Simulation summary

[HSE06] Ba24YSc23O60 (Pm): theoretical band gap with SOC = 4.17 eV
[r2SCAN+U] LaY7Ni4F32 (Cm): theoretical band gap with SOC = 5.11 eV